DFT results

GaSb, doped with 10^19.38 cm⁻³ Zn, grown at 600 °C with anion share 0.6 and 10^−1 bar of hydrogen, annealed at 400 °C was studied in our DFT code (r2SCAN) (remark: in holes, at the solubility limit), where its log10 of the maximum achievable doping in cm⁻³ equals 20.71.

SnSe grown at 500 °C (anion share 1) with Na at a doping level of 10^19.5 cm⁻³ was studied in our DFT code (r2SCAN) (remark: in holes, at the solubility limit), where its log10 of the maximum achievable doping in cm⁻³ equals 20.39.

Within VASP (PBEsol), 4H-SiC, doped with 10^16.7 cm⁻³ Mg, grown at 1550 °C with anion share 1 and 10^−1 bar of hydrogen (remark: hydrogen from H2 or its compound with the anion, whichever gives it the lower chemical potential; in holes, at the solubility limit) is found to have a log10 of the maximum achievable doping in cm⁻³ of 14.98.

Within VASP (PBEsol with hybrid band edges), thallium-doped germanium grown at 450 °C with a dopant concentration of 10^17.7 cm⁻³ (remark: in holes, at the solubility limit) is found to have a log10 of the maximum achievable doping in cm⁻³ of 13.90.

Within VASP (PBEsol with hybrid band edges), beryllium-doped GaAs with a dopant concentration of 10^17 cm⁻³, annealed at 550 °C after growth at 720 °C, an anion share of 0.4 and a hydrogen partial pressure of 10^−1 bar (remark: in holes, at the solubility limit) is found to have a log10 of the maximum achievable doping in cm⁻³ of 19.66.

Within HSE (25% exact exchange, 33% in cubic BN) defect energies in mass action, diamond (C), doped with 10^20.38 cm⁻³ B, grown at 1700 °C (remark: in holes, at the solubility limit) is found to have a log10 of the maximum achievable doping in cm⁻³ of 18.43.

CdTe with 20% CdSe, doped with 10^18.5 cm⁻³ P, grown at 1000 °C with anion share 0.3 was studied in VASP (PBEsol with hybrid band edges) (remark: in holes, at the solubility limit), where its log10 of the maximum achievable doping in cm⁻³ equals 17.24.

Within HSE (33% exact exchange) defect energies in mass action, zinc-doped GaP with a dopant concentration of 10^17.1 cm⁻³, annealed at 500 °C after growth at 700 °C, an anion share of 0.55 and a hydrogen partial pressure of 10^−2 bar (remark: in holes, at the solubility limit) is found to have a log10 of the maximum achievable doping in cm⁻³ of 18.57.

Within VASP (PBEsol with hybrid band edges), ZnTe doped to 10^16.9 atoms/cm³ with phosphorus and to 10^17 atoms/cm³ with chlorine (grown at 400 °C, anion share 0.3) (remark: in holes, at the solubility limit) is found to have a log10 of the maximum achievable doping in cm⁻³ of 16.95.

WS$_{2}$ grown at 1100 °C (anion share 0.76) with Nb at a doping level of 10^20.3 cm⁻³ was studied in our DFT code (r2SCAN) (remark: in holes, at the solubility limit), where its log10 of the maximum achievable doping in cm⁻³ equals 20.84.

silicon grown at 1200 °C under a hydrogen partial pressure of 10^−6 bar with boron and tin concentrations of 10^17.5 and 10^20 cm⁻³ respectively was studied in VASP (PBEsol) (remark: in holes, at the solubility limit), where its log10 of the maximum achievable doping in cm⁻³ equals 20.24.

Within VASP (PBEsol with hybrid band edges), GaP–GaAs alloy (24% GaAs) doped with Be to 10^17.25 cm⁻³, grown at 800 °C, anion share 0.22 and a hydrogen partial pressure of 10^−1 bar, with a post-growth anneal at 550 °C (remark: in holes, at the solubility limit) is found to have a log10 of the maximum achievable doping in cm⁻³ of 19.04.

Within VASP (PBEsol), ZnTe–CdTe alloy (10% CdTe) doped with P to 10^20 cm⁻³, grown at 650 °C, anion share 0.4 and a hydrogen partial pressure of 10^−1 bar, with a post-growth anneal at 400 °C (remark: in holes, at the solubility limit) is found to have a log10 of the maximum achievable doping in cm⁻³ of 19.60.

Within VASP (PBEsol with hybrid band edges), arsenic-doped ZnTe with a dopant concentration of 10^18.1 cm⁻³, annealed at 500 °C after growth at 1000 °C, an anion share of 0.5 and a hydrogen partial pressure of 10^−1 bar (remark: in holes, at the solubility limit) is found to have a log10 of the maximum achievable doping in cm⁻³ of 19.23.

MgTe, doped with 10^17.65 cm⁻³ Na, grown at 680 °C with anion share 1 was studied in VASP (PBEsol) (remark: in holes, at the solubility limit), where its log10 of the maximum achievable doping in cm⁻³ equals 16.84.

InSe grown at 650 °C (anion share 1) with Cd at a doping level of 10^17.7 cm⁻³ was studied in HSE06 defect energies in mass action (remark: in holes, at the solubility limit), where its log10 of the maximum achievable doping in cm⁻³ equals 16.53.